Simulation summary

cubic Co [Fd-3m], (001) slab, d_slab = 7.6 Å
functional: SevenNet-0 (machine-learned potential)
E_surf: 2.2 J/m^2
measured: Co (phase not stated): mean surface energy = 2.282 J/m² (high temperature, printed temperature unit doubtful)

trigonal Fe3Co2Ni [P-3m1], (11-20) slab, d_slab = 6.0 Å
functional: PBE
E_surf: 2.1 J/m^2

NiH [Fm-3m], (110) surface, 6.5 Å film
functional: LDA
remark: doubtful: it includes the strain energy of another functional's geometry
E_surf: 2.2 J/m^2

tetragonal LiMnAs [P4/nmm], (100) slab, d_slab = 3.8 Å
functional: PBEsol
remark: not the ground state
E_surf: 0.9 J/m^2

hcp Cu [P63/mmc], (0001) surface, 10.5 Å film
functional: vdW-DF-cx
remark: doubtful: it includes the strain energy of another functional's geometry
E_surf: 1.7 J/m^2
measured: Cu (Fm-3m): mean surface energy = 1.72 J/m² (solid at melting point)

tetragonal NaS2 [I-42d], (110) slab, d_slab = 3.4 Å
functional: MACE-MPA-0 (machine-learned potential)
E_surf: 0.2 J/m^2

tetragonal TiWAgCu2 [I4mm], (110) slab, d_slab = 7.7 Å
functional: PBEsol
E_surf: 2.0 J/m^2

Ni2Si [Pnma], (100) surface, 4.9 Å film
functional: PBEsol
E_surf: 2.1 J/m^2

hexagonal HfNi3 [P6_3/mmc], (0001) slab, d_slab = 12.9 Å
functional: SevenNet-0 (machine-learned potential)
E_surf: 1.7 J/m^2

cubic Al3Ag [Pm-3m], (111) slab, d_slab = 9.4 Å
functional: RPBE+D3
remark: doubtful: it includes the strain energy of another functional's geometry
E_surf: 0.9 J/m^2

beta-Sn3N4 [P6_3/m], (0001) slab, d_slab = 6.9 Å
functional: PET-OMat-S (machine-learned potential)
E_surf: 1.3 J/m^2

monoclinic YSc4N5 [C2/m], (100) slab, d_slab = 18.8 Å
functional: MACE-MPA-0 (machine-learned potential)
E_surf: 2.6 J/m^2

rhombohedral Cs2O [R-3m], (11-20) slab, d_slab = 8.5 Å
functional: LDA
remark: doubtful: it includes the strain energy of another functional's geometry
E_surf: 0.2 J/m^2

rhombohedral PdNiSi4 [R-3m], (11-20) slab, d_slab = 5.9 Å
functional: MACE-MPA-0 (machine-learned potential)
E_surf: 1.1 J/m^2

InGaS3 [Cc], (010) surface, 13.3 Å film
functional: PBEsol
E_surf: 0.5 J/m^2

awaruite (Ni3Fe), (111) slab, d_slab = 8.2 Å
functional: WC
remark: doubtful: it includes the strain energy of another functional's geometry
E_surf: 2.3 J/m^2

monoclinic InAlO3 [C2/m], (100) slab, d_slab = 18.9 Å
functional: MACE-MPA-0 (machine-learned potential)
E_surf: 0.4 J/m^2

L10 NiZn [P4/mmm], (110) slab, d_slab = 5.8 Å
functional: SevenNet-l3i5 (machine-learned potential)
E_surf: 1.4 J/m^2

trigonal LaBiS3 [P3m1], (11-20) slab, d_slab = 6.9 Å
functional: MACE-MPA-0 (machine-learned potential)
E_surf: 0.3 J/m^2

tetragonal SnWO4 [I4_1md], (110) slab, d_slab = 4.8 Å
functional: r2SCAN
E_surf: -0.2 J/m^2

NiCu2 [Immm], (010) surface, 7.0 Å film
functional: vdW-DF-cx
remark: doubtful: it includes the strain energy of another functional's geometry
E_surf: 2.5 J/m^2

orthorhombic Mg2LaNi [Cmcm], (001) slab, d_slab = 16.5 Å
functional: PBEsol
E_surf: 1.0 J/m^2

trigonal CdHgZn2S4 [P3m1], (11-20) slab, d_slab = 4.0 Å
functional: PET-OMat-S (machine-learned potential)
E_surf: 0.2 J/m^2

Ni3Sn2Sb2 [C2/m], (110) surface, 11.3 Å film
functional: PBE
remark: doubtful: it includes the strain energy of another functional's geometry
E_surf: 0.7 J/m^2